First-principles data

According to PBEsol on HSE06 geometries, an As–C defect pair (As_C–C_i) in cubic diamond (C) (charge +2, spin 1/2, about Cs symmetry, nucleus: C with 3 C at 1.40 to 1.49 Å and 1 As at 1.82 Å, 2.15 Å from the atom with the most spin) has an isotropic ¹³C hyperfine coupling constant of 74.9 MHz, a b(¹³C) (where A∥ = a + 2b) of 10.6 MHz and a ∫(ρ↑ − ρ↓) dV over the atom's Voronoi cell of 0.084 electrons. At the DD-PBE0 on HSE06 geometries level, B on C's site next to Ge on Si's site in 4H-SiC in P63mc (4H polytype, charge +1, spin 1, on the hexagonal site of Si and the quasi-cubic site of C, about C1 symmetry, nucleus: C with 4 Si at 1.88 to 1.90 Å, 3.04 Å from the atom with the most spin) (remark: the ground state is unsure) shows an isotropic ¹³C hyperfine coupling constant of 4.94 MHz, a b(¹³C) (where A∥ = a + 2b) of 3.69 MHz and a ∫(ρ↑ − ρ↓) dV over the atom's Voronoi cell of 0.080 electrons.